Computed values

crystal	theory	remark	hopping barrier on the upper terrace [eV]	hopping barrier along the step's foot [eV]	barrier for descending the step by a hop, from its upper edge [eV]	Ehrlich-Schwoebel barrier by a hop (descent saddle less terrace saddle) [eV]	barrier for descending the step by exchange, from its upper edge [eV]	Ehrlich-Schwoebel barrier by exchange (descent saddle less terrace saddle) [eV]
single Cu adatom at an Co-substituted close-packed step of Cu(100), with every second edge atom replaced by Co	r2SCAN+rVV10	this method missed its lab check on barriers; the added element's arrangement is assumed	0.620	0.359	0.883	0.284	0.469	-0.130
isolated Rh adatom at an Ta-alloyed B-type step edge on Rh(111) (Ta in alternate edge sites)	GGA-PBEsol	the same calculation in r2SCAN+rVV10 missed its lab check on barriers; the added element's arrangement is assumed	0.232	0.820	0.525	-0.177	0.173	-0.529
a single Ir adatom at an A step (with a square microfacet), with Ge in every second site of its edge, of Ir(111)	GGA-PBEsol	the same calculation in r2SCAN+rVV10 missed its lab check on barriers; the adatom is metastable, as it's lower once it enters or rearranges the surface; it may sink or react before it hops; the added element's arrangement is assumed	0.357	1.108	1.334	0.205	0.000	-1.129